Calculated properties

Task: estimate the hybrid DFT (HSE06) result for trivalent Si center back-bonded to two Si atoms and one O atom near the Si(001)/HfO₂ interface (0.4 Å into the Si from interface 1, the upper (001) face of Si against HfO2, total charge 0, reaction: Si-H + NH3 → Si-NH2 + H2) (remark: one path at one site in one model; the products have a lower arrangement; not checked against measurements).
Answer: E_final − [E(isolated neutral passivated site) + E(NH₃, gas)] 0.42 eV